At the optB88-vdW//r²SCAN+rVV10 level, the reaction H2 → H* + H* (on the surface's metal atoms) on (2×2)-O/Ru(0001) with 1/4 ML of O at hcp sites (1.01 nm² supercell) (remark: not checked against measurements) shows a reaction energy before product desorption, relative to the separated reactants, with the surface annealed of -0.55 eV.

According to r²SCAN molecular dynamics, one impact of a neutral 35 eV Ar atom on bare Cu(111) (incident along the normal, on a line that passes 0.71 Å from Cu at the top and 1.90 Å from Cu at the top, slab at 0 K, at the moment of the greatest force on the projectile) (remark: one trajectory, not a mean) has an instantaneous force on the projectile of 69.6 eV/Å, a distance between the projectile and the nearest Cu atom of 1.38 angstrom, a depth of the incident particle beneath the highest host atom (negative when above) of -0.98 angstrom and a projectile KE of 10.58 eV.

According to LDA, P42/nmc-phase HfO2 whose cation sites are 12.5% Bi and whose O sites are 3.12% vacant, the vacancies compensating the dopant (0 GPa, Hf28Bi4O62 quasirandom supercell, single configuration) (remark: the same calculation in r2SCAN+rVV10 missed its lab check; the tetragonal cell is distorted, and is tetragonal only on average) has an energy difference from the polar Pca2_1 phase, E − E(Pca2_1) of -13.1 meV per formula unit.

At the ωB97M-V//r²SCAN+rVV10 level, H2 adsorbed on H-terminated Ge(100)-(2×1) with one H per dimer atom (molecular adsorption, coverage 0.78 nm⁻²) (remark: not checked against measurements) shows an electronic adsorption energy ΔE_ads, exothermic negative of -0.09 eV.

According to r²SCAN, the fcc-Rh(111)/C11b-WSi2(110) interface (stack given from the bottom up, 3/1 in-plane cell matching, maximum strain 1.7%, parallel close-packed rows) (remark: this method missed its lab check; an idealized interface; it has moments that may be an artifact) has a W_adh, WSi2 on Rh of 4.84 J/m2.

At the r²SCAN+rVV10 level, the reaction Si-O + HCl → Si-Cl + H-O of one molecule with one Si-O bond in low-k organosilicate glass (SiCOH) with a 1:1 CH3:Si ratio (Si22C22O33H66 supercell) (at one 1.65 Å bond in a bridge with Si–O–Si angle 128°, chosen for an energetically low product, nearest neighbours 3 O and 1 C for the attacked Si and 2 Si for the leaving O) (remark: this method missed its lab check on reaction energies; the glass is a bond-switching model) shows a ΔEr with respect to the isolated gas molecule and the empty glass host (exothermic if < 0) of -0.32 eV.

According to HSE06, interstitial Cl in amorphous In-Zn-O with an In/Zn atomic ratio of 1/1 (electron chemical potential at the CBM, ½Cl2 as the reservoir) (remark: a learned potential made the glass; not checked against measurements) has a σ of the defect formation energy E^f over all sampled sites for q = -1 of 0.34 eV.

At the ωB97M-V//PBE0-D3(BJ) level, the gas-phase reaction Ga(CF3)3 → Ga(CF3)2 + CF3 (remark: not checked against measurements) shows a bond dissociation enthalpy at 298 K of 290.7 kJ mol⁻¹, a reaction Gibbs free energy at 298 K and 1 bar of 234 kJ mol⁻¹, a reaction Gibbs free energy at 500 K and 1 bar of 193 kJ mol⁻¹ and a reaction Gibbs free energy at 700 K and 1 bar of 153 kJ mol⁻¹.

According to r²SCAN+rVV10, an O vacancy near the interface of amorphous SiO2 on amorphous InGaZnO4 (model 2) (5.4 Å into the amorphous SiO2 from interface 1, total charge 0, reaction: Si-Si + H2S → Si-SH + H-Si) (remark: one path at one site in one model; an end point may not be fully relaxed; more than one step, with one saddle converged; the path dips below its start; not checked against measurements) has a forward activation energy of 2.04 eV.

At the HSE06 (relaxed in HSE06) level, H interstitial in amorphous In-Ga-Zn-O (In:Ga:Zn = 1:1:2) (remark: a learned potential made the glass; not checked against measurements; the RPA puts such levels lower in energy) shows an RMS deviation of the transition level E(+1/-1) from its site average (only the hydride considered at q = -1) of 0.19 eV.

At the CCSD(T)//ωB97X-D3(BJ) level, the gas-phase dissociative ionization e⁻ + EtCHO → C2H5⁺ + HCO + 2 e⁻ (parent molecule: propanal) shows a 0 K thermochemical limit for the reaction of 11.62 eV.

At the HSE06 level, Al on Zn's site in ZnInGaO4 (space group R3m) (ordered model, charge +1) (remark: its small supercell probably lowers the symmetry) shows an on-site force constant of Al along the softest direction of 18.8 eV/Å², an intermediate principal on-site spring constant k_mid of aluminum of 24.3 eV/Å² and an on-site force constant of Al along the stiffest direction of 24.3 eV/Å².